DFT results

reaction MoCp(CO)2(NO)* → Mo(cyclo[CCHCHCHCH])(CO)2(NO)* + H* on Mo(110) precovered with 9.1 CO per nm², 1.75 nm² cell by harmonic transition-state theory on RPBE//rev-vdW-DF2 (remark: the barrier may be too high, as the path starts above the reactants' lowest state; the layer rearranges into a higher form than its reference, and a lower one may exist; any barrier to entering the layer is left out; may be too fast, as any rise to the separated fragments isn't counted) -> log10 γ (reaction probability per gas-phase collision with the surface, no blocking by the layer, 300 °C) -25.5
reaction Ru(C6H6)(tmm)* → Ru(CH2C(CH)CH2)(C6H6)* + H* on Ru(0001) precovered with 3.1 tmm per nm², 1.59 nm² cell, tmm: trimethylenemethane by harmonic transition-state theory on RPBE//rev-vdW-DF2 (remark: may be too fast, as any rise to the separated fragments isn't counted) -> log10 γ (reaction probability per gas-phase collision with the surface, no blocking by the layer, 300 °C) -34.9
reaction Pt(CH2CHCH2)2* → Pt(CH2CHCH2)(CH2CHCH)* + H* on Si-terminated PtSi(011) (axes b < a < c) precovered with 3.8 N(CH3)2 per nm², 1.58 nm² cell by harmonic transition-state theory on RPBE//rev-vdW-DF2 (remark: may be too fast, as any rise to the separated fragments isn't counted) -> log10 γ (reaction probability per gas-phase collision with the surface, no blocking by the layer, 300 °C) -29.5
dissociation of adsorbed H₂O into adsorbed OH and H on CH₂CHCH₂-precovered Ir(111) (2.9 CH₂CHCH₂ per nm²), 1.03 nm² cell by harmonic transition-state theory on optB88-vdW//rev-vdW-DF2 (remark: the same calculation in rev-vdW-DF2 missed its lab check on clean surfaces' barriers; any barrier to entering the layer is left out) -> log10 γ (reaction probability per gas-phase collision with the surface, no blocking by the layer, 300 °C) -4.8
splitting of an acac ligand from adsorbed Rh(acac)3, giving adsorbed Rh(acac)2 and co-adsorbed acac, on the rhodium (211) surface precovered with 5.6 NH per square nanometre, 1.78 nm² cell, acac: acetylacetonate by harmonic transition-state theory on RPBE//rev-vdW-DF2 (remark: any barrier to entering the layer is left out; DFT didn't follow the whole path; may be too fast, as any rise to the separated fragments isn't counted) -> log10 γ (reaction probability per gas-phase collision with the surface, no blocking by the layer, 300 °C) -34.0
the reaction SiH2I2* → SiH2I* + I* on Si-terminated IrSi(011) (axes b < a < c) precovered with 8.9 Cl per nm², 1.57 nm² cell by harmonic transition-state theory on rev-vdW-DF2 (remark: this method missed its lab check on clean surfaces' barriers; any barrier to entering the layer is left out; DFT didn't follow the whole path) -> log10 γ (reaction probability per gas-phase collision with the surface, no blocking by the layer, 300 °C) -7.3
the reaction Co(iPr-amd)2* → Co(CH3CH(CH3)NC(CH2)NCH(CH3)CH3)(iPr-amd)* + H* on Si-terminated CoSi2(111) precovered with 4.0 I per nm², 1.49 nm² cell, iPr-amd: N,N'-diisopropylacetamidinate by harmonic transition-state theory on rev-vdW-DF2 (remark: this method missed its lab check on clean surfaces' barriers; any barrier to entering the layer is left out; may be too fast, as any rise to the separated fragments isn't counted) -> log10 γ (reaction probability per gas-phase collision with the surface, no blocking by the layer, 300 °C) -8.0
reaction AlCl3* → AlCl2* + Cl* on Al-terminated θ-CuAl2(001) precovered with 3.8 (Cp) per nm², 1.83 nm² cell by harmonic transition-state theory on RPBE//rev-vdW-DF2 (remark: the surface itself rearranges; the layer rearranges into a higher form than its reference, and a lower one may exist; the search may have missed a lower arrangement of the layer; any barrier to entering the layer is left out; only an estimate, as no saddle converged; may be too fast, as any rise to the separated fragments isn't counted) -> log10 γ (reaction probability per gas-phase collision with the surface, no blocking by the layer, 300 °C) -20.2
the reaction SiHCl3* → SiCl3* + H* on Co/Si-terminated CoSi(100) precovered with 1.3 iPr-amd per nm², 1.56 nm² cell, iPr-amd: N,N'-diisopropylacetamidinate by harmonic transition-state theory on rev-vdW-DF2 (remark: this method missed its lab check on clean surfaces' barriers; any barrier to entering the layer is left out; may be too fast, as any rise to the separated fragments isn't counted) -> log10 γ (reaction probability per gas-phase collision with the surface, no blocking by the layer, 300 °C) -2.8
splitting of adsorbed TaI₅ into adsorbed TaI₄ and one iodine adatom on Al-terminated Al₃Ta(110) with aluminum predeposited at an areal density of 17.2 atoms/nm², 1.4 nm² cell by harmonic transition-state theory on r²SCAN+rVV10//rev-vdW-DF2 (remark: the same calculation in rev-vdW-DF2 missed its lab check on clean surfaces' barriers; may be too fast, as any rise to the separated fragments isn't counted) -> log10 of the reactive sticking probability at 300 °C 0.0
reaction AlH3(N(CH3)3)* → AlH3* + N(CH3)3* on Al-terminated γ-TiAl(110) precovered with 3.7 N(CH3)2 per nm², 1.37 nm² cell by harmonic transition-state theory on rev-vdW-DF2 (remark: this method missed its lab check on clean surfaces' barriers; the barrier may be far too high, as the path may not begin at the reactant's lowest pose; the layer rearranges into a higher form than its reference, and a lower one may exist; the barrier may be far too high, as the top wasn't joined to the reactant; no saddle, as the path falls straight to the products; may be too fast, as any rise to the separated fragments isn't counted) -> log10 γ (reaction probability per gas-phase collision with the surface, no blocking by the layer, 300 °C) -0.1
the reaction TiF4* → TiF3* + F* on Si/Ti-terminated Ti5Si3(0001) by harmonic transition-state theory on rev-vdW-DF2 (remark: this method missed its lab check on barriers; the saddle has no imaginary mode on a rigid slab; the program warned about an electronic state) -> log10 of the reactive sticking probability at 300 °C 0.0
reaction Ru(CO)4* → Ru(CO)3* + CO* on Ru/Si-terminated CsCl-type RuSi(110) precovered with 6.2 CH3 per nm², 0.97 nm² cell by harmonic transition-state theory on RPBE//rev-vdW-DF2 (remark: the surface itself rearranges; the layer rearranges into a higher form than its reference, and a lower one may exist; no saddle, as the path falls straight to the products; may be too fast, as any rise to the separated fragments isn't counted) -> log10 γ (reaction probability per gas-phase collision with the surface, no blocking by the layer, 300 °C) -7.0
the reaction Ta(CH3)3Cl2* → Ta(CH3)2Cl2* + CH3* on Si-terminated TaSi2(10-12) precovered with 13.8 H per nm², 1.53 nm² cell by harmonic transition-state theory on RPBE//rev-vdW-DF2 (remark: the surface itself rearranges; may be too fast, as any rise to the separated fragments isn't counted) -> log10 γ (reaction probability per gas-phase collision with the surface, no blocking by the layer, 300 °C) -21.9
the reaction MoO2Br2* → MoOBr2* + O* on Si-terminated Mo3Si(110) precovered with 14.8 H per nm², 1.35 nm² cell by harmonic transition-state theory on RPBE//rev-vdW-DF2 (remark: the barrier may be too high, as the path starts above the reactants' lowest state; the layer rearranges into a higher form than its reference, and a lower one may exist; may be too fast, as any rise to the separated fragments isn't counted) -> log10 γ (reaction probability per gas-phase collision with the surface, no blocking by the layer, 300 °C) -7.0
surface reaction Ni(CH₂CHCH₂)₂* → Ni(CH₂CHCH₂)(CH₂CCH₂)* + H* on nickel-terminated δ-Ni₂Si(100) (axes b < a < c) precovered with 4.8 iodine atoms/nm², 1.05 nm² cell by harmonic transition-state theory on r²SCAN+rVV10//rev-vdW-DF2 (remark: the same calculation in rev-vdW-DF2 missed its lab check on clean surfaces' barriers; the barrier may be too high, as the path starts above the reactants' lowest state; the layer rearranges into a higher form than its reference, and a lower one may exist; may be too fast, as any rise to the separated fragments isn't counted) -> log10 γ (reaction probability per gas-phase collision with the surface, no blocking by the layer, 300 °C) -7.8
reaction AlH2(Cp)* → AlH(Cp)* + H* on Al-terminated NiAl(100) by harmonic transition-state theory on r²SCAN+rVV10//rev-vdW-DF2 (remark: the same calculation in rev-vdW-DF2 missed its lab check on barriers) -> log10 of the reactive sticking probability at 300 °C 0.0
surface reaction Si₃H₈* → SiH₃SiH₂* + SiH₃* over Si-terminated tetragonal WSi₂(112) pre-covered by 6.4 Br atoms per square nanometre, 1.24 nm² cell by harmonic transition-state theory on rev-vdW-DF2 (remark: this method missed its lab check on clean surfaces' barriers; the layer has a lower arrangement that the search missed; the surface itself rearranges; the layer rearranges into a higher form than its reference, and a lower one may exist; DFT didn't follow the whole path) -> log10 γ (reaction probability per gas-phase collision with the surface, no blocking by the layer, 300 °C) -17.1
AlH(CH₃)₂* → AlH(CH₃)* + CH₃* step on a mixed Al/Ir-terminated IrAl(110) slab carrying 9.8 co-adsorbed F per nm², 1.02 nm² cell by harmonic transition-state theory on rev-vdW-DF2 (remark: this method missed its lab check on clean surfaces' barriers; the layer has a lower arrangement that the search missed; the saddle has no imaginary mode on a rigid slab; the surface itself rearranges; the layer rearranges into a higher form than its reference, and a lower one may exist; the search may have missed a lower arrangement of the layer; may include a further rebuilding of the surface) -> log10 γ (reaction probability per gas-phase collision with the surface, no blocking by the layer, 300 °C) 0.0
Rh(CH₂CHCH₂)(CO)₂* → Rh(CH₂CHCH)(CO)₂* + H* on Rh-precovered Al/Rh-terminated RhAl(110) (15.8 Rh/nm²), 1.01 nm² cell by harmonic transition-state theory on optB88-vdW//rev-vdW-DF2 (remark: the same calculation in rev-vdW-DF2 missed its lab check on clean surfaces' barriers; may be too fast, as any rise to the separated fragments isn't counted) -> log10 of the reactive sticking probability at 300 °C 0.0
SiH₃Cl* dissociation to SiH₃* + Cl* over Cl-precovered (8.1 nm⁻²), Si-terminated tetragonal MoSi₂(112), 1.24 nm² cell by harmonic transition-state theory on r²SCAN+rVV10//rev-vdW-DF2 (remark: the same calculation in rev-vdW-DF2 missed its lab check on clean surfaces' barriers; the layer has a lower arrangement that the search missed; the surface itself rearranges; may include a further rebuilding of the surface) -> log10 γ (reaction probability per gas-phase collision with the surface, no blocking by the layer, 300 °C) -24.2
the reaction NbCl5* → NbCl4* + Cl* on Si-terminated NbSi2(10-12) precovered with 13.7 Si per nm², 1.53 nm² cell by harmonic transition-state theory on optB88-vdW//rev-vdW-DF2 (remark: the same calculation in rev-vdW-DF2 missed its lab check on clean surfaces' barriers; the layer has a lower arrangement that the search missed; the surface itself rearranges; may be too fast, as any rise to the separated fragments isn't counted) -> log10 of the reactive sticking probability at 300 °C 0.0
Co(CO)₃(NO)(ads) → Co(CO)₃(ads) + NO(ads) on CoAl(110) (Al/Co termination, Al precoverage 14.3 nm⁻²), 0.91 nm² cell by harmonic transition-state theory on rev-vdW-DF2 (remark: this method missed its lab check on clean surfaces' barriers; the surface itself rearranges; only an estimate, as no saddle converged; may be too fast, as any rise to the separated fragments isn't counted) -> log10 of the reactive sticking probability at 300 °C 0.0
surface reaction SiH₂I₂(ads) → SiHI₂(ads) + H(ads) on Ni/Si-terminated NiSi(111) initially covered with PF₃ at 2.6 per nm², 1.16 nm² cell by harmonic transition-state theory on optB88-vdW//rev-vdW-DF2 (remark: the same calculation in rev-vdW-DF2 missed its lab check on clean surfaces' barriers; the barrier may be too high, as the path starts above the reactants' lowest state; the layer rearranges into a higher form than its reference, and a lower one may exist; any barrier to entering the layer is left out) -> log10 γ (reaction probability per gas-phase collision with the surface, no blocking by the layer, 300 °C) -5.2
the reaction AlI3* → AlI2* + I* on Al/Sc-terminated Al3Sc(111) precovered with 2.5 Me-amd per nm², 2.03 nm² cell, Me-amd: N,N'-dimethylacetamidinate by harmonic transition-state theory on RPBE//rev-vdW-DF2 (remark: may be too fast, as any rise to the separated fragments isn't counted) -> log10 γ (reaction probability per gas-phase collision with the surface, no blocking by the layer, 300 °C) -3.8